Relaxed structures from a DFT study of an O vacancy holding one H in amorphous In-Sn-Zn oxide (In:Sn:Zn = 1:1:1)

They can include metastable forms and reference structures, such as a clean host or a free molecule. Learned potentials proposed many of the starting structures, and made any amorphous part.

A periodic cell (HIn20O89Sn20Zn20, charge +1), relaxed in r2SCAN:
150
Lattice="12.3963 0 0 0 12.3963 0 0 0 12.3963" pbc="T T T"
O 11.391 1.191 0.003
O 2.747 4.704 0.038
O 7.335 1.339 0.099
O 1.664 2.279 0.391
O 9.197 6.189 0.595
O 0.394 7.386 0.577
O 7.864 9.63 0.636
O 4.399 1.766 0.739
O 6.612 4.354 0.658
Zn 10.052 4.375 0.701
O 11.886 4.975 0.667
O 5.207 10.48 0.745
Sn 6.033 8.734 0.816
O 12.114 10.227 1.104
In 7.943 11.744 1.051
Zn 6.11 2.583 1.2
Sn 1.185 4.093 1.343
O 3.075 11.853 1.287
O 9.604 2.512 1.452
In 2.355 7.599 1.451
Zn 1.4 10.951 1.628
O 4.498 7.758 1.721
In 7.463 5.762 1.774
O 9.987 11.913 1.752
O 9.992 8.312 1.917
Zn 11.563 6.793 1.981
In 2.807 1.367 2.209
In 11.271 1.357 2.181
O 1.828 5.808 2.349
O 6.545 12.002 2.55
O 0.893 0.28 2.578
O 12.316 3.128 2.591
O 2.679 3.372 2.623
O 6.91 7.688 2.602
O 2.181 9.352 2.592
In 10.678 10.18 2.707
In 4.539 11.123 2.661
Zn 8.456 2.931 2.984
O 8.732 4.813 3.117
O 6.422 2.719 3.158
O 5.022 5.399 3.476
Zn 8.676 8.204 3.453
O 4.27 0.592 3.739
Sn 5.102 7.443 3.661
Sn 2.977 4.981 3.808
O 11.547 6.504 3.812
O 8.964 10.054 3.974
Sn 6.482 0.868 4.093
O 4.74 9.56 4.056
O 8.486 1.397 4.177
O 11.219 0.935 4.266
O 3.159 7.189 4.258
O 11.9 10.572 4.301
Zn 0.292 3.247 4.45
Sn 0.596 12.314 4.543
Sn 2.547 9.123 4.596
In 10.012 5.494 4.684
In 5.787 3.945 4.937
O 2.288 11.097 4.902
O 1.346 4.838 5.011
O 8.706 7.105 5.005
O 1.417 1.705 5.15
O 10.668 3.528 5.186
O 3.724 3.689 5.234
Zn 0.448 6.553 5.422
O 0.808 8.482 5.404
Zn 3.536 1.621 5.461
O 6.859 11.741 5.503
O 5.544 7.33 5.599
Sn 9.874 1.61 5.654
O 5.673 1.873 5.663
Sn 8.69 10.533 5.866
O 7.16 4.994 6.071
In 5.486 10.184 6.131
Sn 12.055 9.899 6.242
O 7.32 9.203 6.402
Sn 7.354 7.093 6.481
O 3.605 9.301 6.516
O 0.239 11.837 6.494
O 11.367 5.879 6.615
O 9.415 12.21 6.613
Zn 2.498 4.614 6.756
O 10.216 9.528 6.803
O 8.308 2.23 6.885
Zn 11.599 3.806 6.981
Zn 2.514 11.022 6.988
O 2.918 0.603 7.126
O 1.991 6.603 7.131
O 11.159 1.755 7.223
In 6.621 0.991 7.332
In 0.865 1.393 7.307
In 4.066 7.167 7.307
O 4.345 5.05 7.517
O 1.086 3.519 7.604
In 8.224 4.132 7.656
O 0.95 9.78 7.836
O 8.625 6.412 7.89
O 5.481 11.509 7.867
O 6.113 7.459 8.107
O 10.187 4.181 8.295
O 5.159 2.141 8.438
Sn 10.521 6.211 8.422
In 9.739 0.246 8.683
In 1.23 7.796 8.745
O 11.33 8.02 8.735
O 8.556 10.552 8.796
In 3.876 0.529 9.014
Sn 5.076 4.086 9.107
O 0.693 0.571 9.206
O 7.56 0.613 9.223
O 2.881 11.031 9.21
O 7.074 4.32 9.322
O 3.358 7.79 9.266
Zn 1.298 4.229 9.391
Sn 9.986 9.343 9.4
O 11.124 11.036 9.5
Sn 0.831 10.972 9.592
In 6.701 11.027 9.578
Zn 3.897 9.537 9.744
O 3.205 4.103 9.94
Sn 6.559 7.432 10.046
O 10.165 1.661 10.063
Zn 10.658 3.635 10.125
O 1.217 6.098 10.07
O 10.78 5.73 10.325
O 8.532 8.018 10.277
O 5.257 5.919 10.378
O 1.056 9.165 10.447
O 5.732 9.277 10.39
O 0.163 3.226 10.562
O 5.251 12.237 10.623
O 2.817 1.359 10.682
Zn 6.449 1.438 10.651
In 3.208 6.193 10.854
O 5.414 3.072 10.962
Sn 0.707 1.397 11.128
Zn 7.234 4.235 11.268
O 9.124 3.643 11.479
Zn 12.259 6.048 11.476
O 10.482 9.229 11.459
O 0.693 11.764 11.504
O 9.067 11.998 11.626
Sn 3.498 2.958 11.723
Sn 9.331 1.665 11.905
Zn 0.05 8.957 12.017
H 3.013 7.628 12.052
In 11.017 11.434 12.117
O 6.886 7.296 12.154
Zn 4.284 12.198 12.235
Sn 9.059 8.079 12.379

A periodic cell (HIn20O89Sn20Zn20, charge +1), relaxed in HSE06:
150
Lattice="12.3963 0 0 0 12.3963 0 0 0 12.3963" pbc="T T T"
O 2.743 4.683 0.028
Sn 9.037 8.088 0.009
O 7.357 1.336 0.087
O 1.667 2.274 0.377
O 9.176 6.201 0.592
O 0.413 7.387 0.577
O 4.396 1.762 0.721
O 6.631 4.355 0.66
Zn 10.069 4.38 0.669
O 11.909 4.969 0.669
O 7.864 9.628 0.69
O 5.208 10.452 0.774
Sn 6.042 8.723 0.887
O 12.125 10.242 1.104
In 7.98 11.745 1.072
Zn 6.111 2.58 1.195
Sn 1.203 4.08 1.339
O 3.095 11.841 1.314
O 9.62 2.508 1.447
In 2.365 7.577 1.462
O 4.499 7.75 1.749
Zn 1.417 10.932 1.69
In 7.475 5.747 1.786
O 10.01 11.916 1.77
O 9.998 8.313 1.926
Zn 11.578 6.798 1.982
In 2.815 1.359 2.196
In 11.284 1.36 2.181
O 1.856 5.785 2.343
O 6.562 12.036 2.532
O 0.906 0.284 2.589
O 12.339 3.117 2.578
O 2.69 3.358 2.618
O 6.903 7.66 2.617
O 2.164 9.311 2.605
In 10.688 10.177 2.705
In 4.573 11.142 2.676
Zn 8.479 2.93 2.987
O 8.725 4.817 3.133
O 6.44 2.717 3.16
O 5.008 5.399 3.499
Zn 8.679 8.205 3.469
O 4.286 0.599 3.73
Sn 5.087 7.433 3.681
Sn 2.982 4.959 3.808
O 11.548 6.49 3.812
O 4.743 9.563 4.043
O 8.969 10.06 3.96
Sn 6.503 0.874 4.094
O 8.495 1.403 4.193
O 11.219 0.947 4.268
O 3.158 7.193 4.271
O 11.906 10.588 4.287
Zn 0.288 3.245 4.443
Sn 0.591 12.325 4.545
Sn 2.551 9.122 4.6
In 10.016 5.498 4.682
In 5.792 3.937 4.931
O 2.274 11.089 4.891
O 1.36 4.839 5.004
O 8.698 7.089 5.013
O 1.412 1.701 5.152
O 10.659 3.539 5.176
O 3.737 3.69 5.234
Zn 0.448 6.559 5.419
O 0.81 8.498 5.395
Zn 3.534 1.623 5.456
O 6.864 11.721 5.457
O 5.552 7.357 5.605
Sn 9.874 1.615 5.669
O 5.687 1.87 5.653
Sn 8.695 10.55 5.84
O 7.125 5.004 6.083
In 5.501 10.179 6.109
Sn 12.061 9.909 6.223
O 7.337 9.218 6.402
Sn 7.352 7.103 6.486
O 3.62 9.315 6.501
O 0.249 11.835 6.484
O 11.367 5.885 6.627
O 9.379 12.223 6.64
O 10.223 9.558 6.737
Zn 2.49 4.63 6.76
O 8.294 2.248 6.873
Zn 11.59 3.811 6.981
Zn 2.509 11.03 6.976
O 2.909 0.615 7.127
O 1.998 6.629 7.137
O 11.181 1.778 7.188
In 6.612 1.022 7.337
In 0.862 1.4 7.305
In 4.071 7.171 7.322
O 4.331 5.062 7.543
O 1.088 3.523 7.607
In 8.203 4.143 7.647
O 0.926 9.775 7.833
O 5.486 11.529 7.821
O 8.618 6.41 7.882
O 6.12 7.462 8.111
O 10.159 4.19 8.276
O 5.141 2.147 8.438
Sn 10.506 6.211 8.414
In 9.682 0.175 8.726
In 1.228 7.801 8.748
O 11.281 8.026 8.735
O 8.564 10.541 8.859
In 3.856 0.54 9.008
Sn 5.072 4.087 9.111
O 0.678 0.563 9.193
O 7.53 0.594 9.215
O 2.858 11.044 9.191
O 7.06 4.289 9.313
O 3.351 7.793 9.269
Zn 1.304 4.223 9.402
Sn 9.976 9.327 9.468
In 6.666 11.029 9.526
O 11.114 11.013 9.517
Sn 0.811 10.973 9.573
Zn 3.868 9.546 9.729
O 3.217 4.115 9.949
O 10.12 1.629 10.051
Zn 10.646 3.604 10.084
O 1.236 6.104 10.07
Sn 6.538 7.468 10.054
O 10.809 5.711 10.293
O 8.515 8.014 10.307
O 5.719 9.305 10.328
O 5.266 5.938 10.371
O 1.034 9.174 10.432
O 0.149 3.201 10.539
O 2.794 1.394 10.647
O 5.222 12.229 10.605
Zn 6.431 1.42 10.664
In 3.217 6.187 10.851
O 5.405 3.071 10.962
Sn 0.71 1.394 11.113
Zn 7.244 4.228 11.263
O 9.138 3.628 11.473
Zn 12.271 6.034 11.469
O 10.469 9.212 11.494
O 0.685 11.772 11.477
Sn 3.496 2.95 11.714
O 9.098 11.997 11.663
Sn 9.344 1.661 11.909
Zn 0.056 8.961 12.026
H 3.037 7.61 12.067
In 11.043 11.45 12.137
O 6.858 7.342 12.154
Zn 4.31 12.166 12.254
O 11.398 1.197 12.394

A periodic cell (HIn20O89Sn20Zn20, net moment 1 μB), relaxed in r2SCAN:
150
Lattice="12.3963 0 0 0 12.3963 0 0 0 12.3963" pbc="T T T"
O 11.355 1.209 0.005
Sn 9.13 8.044 0.029
O 7.311 1.313 0.145
O 2.738 4.691 0.067
O 1.638 2.262 0.395
O 0.405 7.394 0.536
Sn 6.034 8.794 0.466
Zn 10.096 4.331 0.635
O 11.918 4.951 0.633
O 7.924 9.579 0.578
O 6.71 4.325 0.68
O 4.379 1.901 0.817
O 9.423 6.198 0.767
O 5.578 10.689 0.797
In 7.834 11.688 1.014
O 12.126 10.274 1.123
Zn 6.095 2.613 1.253
Sn 1.179 4.071 1.366
O 3.142 11.789 1.363
O 9.588 2.537 1.463
In 2.359 7.582 1.45
O 4.529 7.917 1.549
In 7.495 5.815 1.745
Zn 1.423 10.938 1.732
O 9.937 11.934 1.737
Zn 11.458 6.764 1.913
O 10.001 8.375 1.967
In 2.851 1.355 2.196
In 11.246 1.358 2.2
O 1.807 5.8 2.351
O 0.913 0.3 2.59
O 12.263 3.143 2.597
O 6.934 7.685 2.63
O 2.105 9.305 2.609
O 2.615 3.353 2.695
In 10.66 10.236 2.722
In 4.701 11.208 2.684
O 6.677 12.039 2.704
Zn 8.475 2.978 3.005
O 6.438 2.755 3.194
O 8.571 4.858 3.24
O 5.012 5.45 3.406
Zn 8.636 8.257 3.483
Sn 5.138 7.509 3.585
O 4.318 0.645 3.776
Sn 2.984 5.013 3.8
O 11.514 6.464 3.759
O 4.753 9.604 4.037
O 8.969 10.102 4.017
O 3.186 7.237 4.137
Sn 6.524 0.944 4.176
O 11.212 0.931 4.287
O 8.51 1.485 4.261
O 11.908 10.608 4.3
Zn 0.296 3.285 4.442
Sn 2.54 9.133 4.589
Sn 0.613 12.351 4.564
In 9.962 5.523 4.684
In 5.82 4.032 4.885
O 2.291 11.109 4.904
O 1.353 4.883 5.018
O 1.435 1.748 5.139
O 8.746 7.183 5.067
O 10.636 3.575 5.162
O 3.763 3.776 5.249
Zn 0.393 6.573 5.329
O 0.786 8.484 5.377
Zn 3.561 1.695 5.465
O 5.533 7.351 5.576
O 6.869 11.807 5.601
Sn 9.901 1.643 5.72
O 5.696 1.963 5.714
Sn 8.683 10.578 5.904
O 7.165 5.033 6.089
In 5.462 10.202 6.119
Sn 12.029 9.91 6.219
O 7.299 9.243 6.393
Sn 7.334 7.135 6.482
O 3.583 9.302 6.492
O 0.277 11.841 6.516
O 11.381 5.922 6.631
O 9.464 12.222 6.7
Zn 2.532 4.7 6.768
O 10.196 9.54 6.824
Zn 11.635 3.879 6.945
O 8.316 2.185 7.013
Zn 2.509 11.033 6.996
O 2.929 0.651 7.106
O 11.266 1.891 7.15
O 2.058 6.665 7.133
In 0.908 1.455 7.297
In 6.568 0.992 7.386
In 4.091 7.26 7.41
O 1.138 3.584 7.603
O 4.364 5.125 7.584
In 8.191 4.13 7.661
O 0.854 9.734 7.827
O 8.586 6.451 7.921
O 5.407 11.477 7.872
O 6.126 7.562 8.159
O 10.162 4.195 8.255
Sn 10.488 6.209 8.43
O 5.101 2.142 8.451
In 1.191 7.776 8.713
In 9.515 0.129 8.823
O 11.313 8 8.772
O 8.444 10.464 8.873
In 3.816 0.509 9.023
Sn 5.055 4.075 9.129
O 2.74 11.051 9.106
O 0.588 0.629 9.177
O 7.409 0.51 9.3
O 7.051 4.414 9.333
Zn 1.299 4.22 9.409
O 3.315 7.851 9.392
Sn 9.946 9.298 9.427
Sn 0.701 11.033 9.492
O 11.028 11.018 9.474
In 6.522 10.889 9.592
O 10.069 1.64 10.043
O 3.202 4.125 9.979
Zn 10.622 3.59 10.067
O 1.204 6.104 10.061
Sn 6.659 7.296 10.07
O 10.764 5.688 10.321
O 8.619 7.904 10.309
Zn 3.187 9.524 10.303
O 5.25 5.915 10.443
O 1.055 9.223 10.415
O 0.116 3.229 10.542
O 2.742 1.418 10.623
O 5.121 12.144 10.634
O 5.905 9.101 10.733
Zn 6.328 1.309 10.79
In 3.188 6.189 10.9
O 5.418 3.038 10.962
Sn 0.672 1.41 11.117
Zn 7.209 4.176 11.269
O 0.623 11.77 11.436
O 9.112 3.624 11.46
Zn 12.248 6.039 11.457
O 10.515 9.226 11.471
O 9.046 11.993 11.61
Sn 3.489 2.93 11.741
H 3.372 9.935 11.839
Sn 9.295 1.651 11.924
Zn 0.09 9.013 12.036
Zn 4.076 11.494 12.088
O 7.062 7.151 12.242
In 10.986 11.441 12.15

A periodic cell (HIn20O89Sn20Zn20, net moment 1 μB), relaxed in HSE06:
150
Lattice="12.3963 0 0 0 12.3963 0 0 0 12.3963" pbc="T T T"
O 11.362 1.213 0.004
O 7.329 1.311 0.13
O 2.73 4.675 0.05
Sn 9.103 8.055 0.064
O 1.637 2.262 0.383
O 0.42 7.399 0.536
Sn 6.02 8.814 0.463
Zn 10.104 4.339 0.63
O 11.935 4.95 0.638
O 7.907 9.585 0.615
O 6.723 4.328 0.677
O 4.369 1.918 0.813
O 9.403 6.209 0.752
O 5.572 10.694 0.808
In 7.86 11.697 1.031
O 12.134 10.286 1.126
Zn 6.092 2.618 1.25
Sn 1.193 4.068 1.361
In 2.384 7.575 1.434
O 3.153 11.793 1.382
O 9.601 2.525 1.46
O 4.553 7.933 1.568
In 7.496 5.812 1.744
Zn 1.435 10.928 1.777
O 9.954 11.935 1.754
Zn 11.485 6.776 1.916
O 10.001 8.379 1.975
In 2.856 1.357 2.189
In 11.257 1.365 2.204
O 1.843 5.795 2.336
O 0.923 0.306 2.604
O 12.284 3.137 2.587
O 2.114 9.278 2.611
O 2.619 3.351 2.693
O 6.943 7.639 2.674
In 10.662 10.233 2.723
In 4.718 11.222 2.69
O 6.679 12.073 2.686
Zn 8.486 2.973 3.005
O 6.447 2.756 3.203
O 8.6 4.855 3.211
O 5.001 5.454 3.432
Zn 8.637 8.254 3.507
Sn 5.143 7.509 3.596
O 4.324 0.65 3.767
Sn 2.99 5.008 3.796
O 11.509 6.459 3.76
O 4.763 9.614 4.029
O 8.963 10.11 4.002
O 3.203 7.245 4.148
Sn 6.535 0.948 4.179
O 11.211 0.943 4.289
O 8.513 1.484 4.269
O 11.913 10.619 4.285
Zn 0.304 3.281 4.436
Sn 2.552 9.132 4.586
Sn 0.605 12.358 4.566
In 9.963 5.516 4.666
In 5.81 4.022 4.888
O 2.271 11.096 4.898
O 1.365 4.894 5.006
O 1.427 1.741 5.147
O 8.749 7.158 5.083
O 10.629 3.582 5.162
O 3.763 3.778 5.245
Zn 0.383 6.58 5.325
O 0.798 8.495 5.366
Zn 3.559 1.688 5.462
O 5.547 7.382 5.585
O 6.868 11.798 5.574
Sn 9.894 1.646 5.728
O 5.699 1.953 5.708
Sn 8.693 10.59 5.881
O 7.134 5.04 6.091
In 5.483 10.186 6.106
Sn 12.044 9.916 6.198
O 7.323 9.253 6.394
Sn 7.336 7.14 6.488
O 3.599 9.312 6.476
O 0.277 11.838 6.506
O 11.389 5.926 6.651
O 10.212 9.564 6.745
O 9.422 12.233 6.72
Zn 2.524 4.714 6.768
O 8.296 2.202 6.984
Zn 11.623 3.885 6.95
Zn 2.513 11.033 6.988
O 2.919 0.655 7.112
O 11.273 1.897 7.126
O 2.072 6.685 7.146
In 0.902 1.458 7.298
In 6.567 0.996 7.383
In 4.097 7.261 7.425
O 1.136 3.583 7.604
In 8.172 4.134 7.646
O 4.359 5.129 7.603
O 0.834 9.727 7.825
O 5.416 11.469 7.847
O 8.572 6.444 7.923
O 10.132 4.2 8.24
O 6.132 7.577 8.168
Sn 10.471 6.209 8.422
O 5.093 2.13 8.452
In 1.189 7.778 8.716
In 9.492 0.082 8.849
O 11.263 8.008 8.771
O 8.446 10.437 8.933
In 3.8 0.511 9.021
Sn 5.052 4.06 9.127
O 2.715 11.062 9.1
O 0.581 0.623 9.169
O 7.396 0.487 9.285
O 7.038 4.349 9.318
Zn 1.304 4.219 9.416
O 3.315 7.853 9.393
Sn 9.936 9.282 9.5
Sn 0.68 11.033 9.475
O 11.017 10.994 9.478
In 6.502 10.891 9.565
O 10.032 1.614 10.04
Zn 10.611 3.569 10.04
O 3.215 4.134 9.983
O 1.223 6.112 10.059
Sn 6.644 7.329 10.082
O 10.796 5.672 10.287
O 8.602 7.89 10.345
Zn 3.153 9.53 10.29
O 5.272 5.925 10.432
O 1.032 9.231 10.402
O 0.109 3.205 10.52
O 2.731 1.435 10.61
O 5.103 12.134 10.616
O 5.912 9.123 10.74
Zn 6.318 1.293 10.79
In 3.202 6.192 10.897
O 5.404 3.027 10.96
Sn 0.674 1.407 11.107
Zn 7.216 4.159 11.261
O 0.605 11.777 11.412
O 9.127 3.612 11.462
Zn 12.26 6.03 11.452
O 10.495 9.215 11.509
O 9.071 11.992 11.646
Sn 3.483 2.93 11.733
H 3.369 9.919 11.842
Sn 9.307 1.65 11.93
Zn 0.088 9.018 12.044
Zn 4.078 11.487 12.097
In 11.005 11.46 12.178
O 7.038 7.18 12.262

A periodic cell (HIn20O89Sn20Zn20, charge -1), relaxed in r2SCAN:
150
Lattice="12.3963 0 0 0 12.3963 0 0 0 12.3963" pbc="T T T"
O 11.344 1.205 -0.001
O 7.311 1.319 0.131
O 2.745 4.599 0.093
Sn 9.125 8.024 0.069
O 1.627 2.2 0.404
Sn 6.033 8.848 0.425
O 0.243 7.379 0.534
Zn 10.11 4.342 0.624
O 11.945 4.859 0.576
O 7.929 9.574 0.61
O 6.71 4.317 0.696
O 5.622 10.772 0.741
O 4.381 1.834 0.793
O 9.389 6.177 0.802
In 7.812 11.697 0.993
O 12.111 10.285 1.13
Zn 6.072 2.603 1.239
In 2.419 7.541 1.191
Sn 1.194 4.05 1.365
O 3.141 11.756 1.38
O 9.591 2.543 1.465
O 4.626 8.049 1.624
O 9.917 11.947 1.73
In 7.468 5.801 1.788
Zn 1.434 10.874 1.758
Zn 11.504 6.827 1.993
O 9.997 8.375 2.002
In 2.837 1.336 2.184
In 11.252 1.358 2.195
O 1.831 5.825 2.308
O 2.091 9.189 2.539
O 0.9 0.273 2.577
O 12.274 3.13 2.607
O 2.623 3.338 2.708
O 7.005 7.627 2.734
In 10.636 10.256 2.72
In 4.726 11.201 2.664
O 6.7 12.024 2.722
Zn 8.473 2.969 2.995
O 6.435 2.744 3.177
O 8.524 4.839 3.311
O 5.04 5.464 3.377
Zn 8.674 8.24 3.541
Sn 5.169 7.53 3.594
O 4.33 0.643 3.766
Sn 2.993 5.045 3.767
O 11.514 6.438 3.804
O 4.763 9.626 4.044
O 8.963 10.106 4.034
Sn 6.52 0.945 4.176
O 3.234 7.212 4.203
O 11.206 0.919 4.287
O 8.507 1.489 4.269
O 11.887 10.61 4.303
Zn 0.315 3.292 4.443
Sn 2.527 9.104 4.523
Sn 0.611 12.343 4.551
In 9.953 5.506 4.714
O 2.283 11.088 4.825
In 5.839 4.052 4.86
O 1.368 4.881 5.001
O 1.435 1.741 5.128
O 8.796 7.192 5.144
O 10.65 3.567 5.174
O 3.78 3.803 5.221
O 0.779 8.481 5.346
Zn 3.566 1.725 5.434
Zn 0.418 6.561 5.38
O 5.548 7.372 5.593
O 6.868 11.821 5.611
Sn 9.902 1.647 5.723
O 5.699 1.983 5.705
Sn 8.679 10.586 5.918
O 7.159 5.042 6.107
In 5.448 10.205 6.108
Sn 12.029 9.892 6.211
O 7.292 9.258 6.409
Sn 7.337 7.143 6.509
O 3.559 9.314 6.46
O 0.335 11.813 6.511
O 11.392 5.908 6.659
O 9.467 12.228 6.709
Zn 2.542 4.699 6.751
O 10.196 9.546 6.821
O 8.316 2.198 7.013
Zn 11.643 3.867 6.965
Zn 2.495 11.032 6.951
O 2.947 0.661 7.071
O 11.279 1.875 7.146
O 2.027 6.658 7.113
In 0.925 1.455 7.293
In 6.563 1.011 7.379
In 4.072 7.273 7.398
O 1.153 3.58 7.601
O 4.355 5.14 7.578
In 8.173 4.134 7.686
O 0.821 9.699 7.833
O 5.399 11.484 7.86
O 8.583 6.448 7.952
O 6.126 7.563 8.173
O 10.152 4.181 8.255
Sn 10.486 6.197 8.448
O 5.112 2.171 8.464
In 1.194 7.758 8.728
In 9.517 0.118 8.832
O 11.291 7.992 8.799
O 8.439 10.452 8.879
In 3.819 0.513 8.991
O 2.72 11.064 9.053
O 0.58 0.616 9.163
Sn 5.029 4.123 9.155
O 7.415 0.51 9.28
O 3.307 7.893 9.336
Zn 1.329 4.245 9.415
O 7.037 4.462 9.354
Sn 9.93 9.284 9.461
Sn 0.693 11.021 9.479
O 11.016 11.006 9.483
In 6.515 10.893 9.574
O 10.06 1.64 10.04
O 3.199 4.121 10.004
Zn 10.637 3.581 10.069
O 1.21 6.105 10.072
Sn 6.652 7.274 10.082
O 10.757 5.662 10.331
O 8.611 7.888 10.338
Zn 3.191 9.545 10.265
O 5.205 5.936 10.443
O 1.049 9.228 10.426
O 0.132 3.199 10.496
O 2.748 1.378 10.619
O 5.128 12.168 10.601
O 5.916 9.11 10.715
Zn 6.335 1.327 10.76
O 5.428 3.046 10.974
Sn 0.672 1.396 11.11
In 3.166 6.313 11.067
Zn 7.21 4.175 11.286
O 0.607 11.763 11.422
O 9.108 3.622 11.458
Zn 12.239 6.045 11.467
O 10.486 9.234 11.496
O 9.038 11.993 11.598
Sn 3.488 2.901 11.726
H 3.401 10.034 11.767
Sn 9.295 1.654 11.926
Zn 0.079 9.012 12.044
In 10.978 11.439 12.148
Zn 4.075 11.579 12.08
O 7.04 7.163 12.261

A periodic cell (HIn20O89Sn20Zn20, charge -1), relaxed in HSE06:
150
Lattice="12.3963 0 0 0 12.3963 0 0 0 12.3963" pbc="T T T"
O 11.35 1.207 -0.001
O 7.326 1.319 0.121
O 2.733 4.581 0.079
Sn 9.098 8.039 0.09
O 1.625 2.194 0.395
Sn 6.023 8.866 0.43
O 0.255 7.379 0.533
Zn 10.12 4.347 0.627
O 11.963 4.843 0.569
O 7.914 9.581 0.639
O 6.72 4.327 0.693
O 4.372 1.859 0.793
O 9.375 6.193 0.773
O 5.622 10.775 0.756
In 7.832 11.707 1.009
O 12.117 10.293 1.133
Zn 6.072 2.615 1.242
In 2.44 7.528 1.183
Sn 1.205 4.043 1.359
O 3.153 11.76 1.396
O 9.601 2.527 1.464
O 4.653 8.057 1.642
O 9.932 11.947 1.746
In 7.487 5.799 1.782
Zn 1.446 10.867 1.793
Zn 11.517 6.862 2
O 9.992 8.382 2.007
In 2.839 1.338 2.173
In 11.262 1.363 2.199
O 1.859 5.813 2.297
O 2.106 9.17 2.538
O 0.909 0.279 2.589
O 12.287 3.125 2.598
O 2.617 3.332 2.711
In 10.637 10.255 2.722
In 4.739 11.217 2.674
O 6.699 12.058 2.708
O 7.01 7.579 2.771
Zn 8.487 2.965 3.003
O 6.447 2.751 3.192
O 8.586 4.839 3.261
O 5.021 5.462 3.408
Sn 5.171 7.524 3.602
Zn 8.669 8.24 3.562
O 4.337 0.65 3.758
Sn 2.993 5.037 3.765
O 11.513 6.449 3.807
O 4.774 9.634 4.035
O 8.958 10.113 4.021
Sn 6.529 0.951 4.181
O 3.245 7.222 4.204
O 11.204 0.926 4.29
O 8.51 1.487 4.28
O 11.892 10.617 4.289
Zn 0.327 3.287 4.435
Sn 2.542 9.105 4.518
Sn 0.605 12.346 4.552
In 9.964 5.502 4.697
O 2.268 11.078 4.815
In 5.818 4.04 4.872
O 1.376 4.891 4.993
O 1.426 1.73 5.137
O 10.644 3.574 5.179
O 3.771 3.798 5.221
O 8.794 7.164 5.153
O 0.795 8.495 5.338
Zn 3.56 1.712 5.431
Zn 0.414 6.571 5.379
O 5.559 7.399 5.599
O 6.867 11.813 5.589
Sn 9.898 1.65 5.731
O 5.7 1.972 5.703
Sn 8.687 10.598 5.897
O 7.131 5.045 6.101
In 5.469 10.189 6.097
Sn 12.043 9.897 6.192
O 3.576 9.325 6.446
O 7.316 9.265 6.407
Sn 7.338 7.145 6.51
O 0.339 11.806 6.5
O 11.4 5.915 6.678
O 10.21 9.571 6.75
O 9.43 12.238 6.728
Zn 2.534 4.71 6.753
Zn 2.499 11.033 6.944
O 8.297 2.213 6.987
Zn 11.634 3.872 6.972
O 2.936 0.662 7.079
O 11.285 1.877 7.126
O 2.041 6.675 7.124
In 0.919 1.456 7.295
In 6.56 1.017 7.38
In 4.077 7.274 7.412
O 1.152 3.578 7.604
O 4.355 5.143 7.594
In 8.159 4.139 7.665
O 0.799 9.691 7.834
O 5.406 11.477 7.839
O 8.569 6.436 7.947
O 10.126 4.187 8.242
O 6.133 7.577 8.179
Sn 10.469 6.198 8.439
O 5.1 2.158 8.465
In 1.198 7.761 8.732
O 11.242 8 8.796
In 9.495 0.079 8.855
O 8.439 10.433 8.931
In 3.804 0.514 8.991
O 2.697 11.072 9.053
O 0.576 0.607 9.156
Sn 5.03 4.11 9.153
O 7.401 0.492 9.268
O 7.027 4.388 9.335
O 3.308 7.897 9.334
Zn 1.337 4.241 9.426
Sn 9.919 9.275 9.519
In 6.497 10.898 9.55
Sn 0.672 11.019 9.464
O 11.005 10.987 9.482
O 10.023 1.618 10.039
Zn 10.626 3.564 10.047
O 3.215 4.13 10.008
O 1.23 6.114 10.07
Sn 6.634 7.315 10.093
O 10.788 5.649 10.296
Zn 3.157 9.55 10.261
O 5.23 5.945 10.429
O 8.593 7.882 10.361
O 1.028 9.236 10.416
O 0.125 3.174 10.472
O 2.737 1.398 10.605
O 5.111 12.158 10.586
O 5.919 9.136 10.725
Zn 6.325 1.312 10.764
O 5.418 3.037 10.973
Sn 0.675 1.392 11.103
In 3.181 6.319 11.068
Zn 7.218 4.162 11.277
O 0.588 11.769 11.401
O 9.123 3.611 11.466
Zn 12.251 6.036 11.463
O 10.465 9.228 11.525
O 9.06 11.994 11.634
Sn 3.486 2.901 11.719
H 3.396 10.009 11.784
Sn 9.306 1.652 11.934
Zn 0.073 9.013 12.051
Zn 4.081 11.559 12.088
In 10.993 11.456 12.175
O 7.022 7.196 12.271
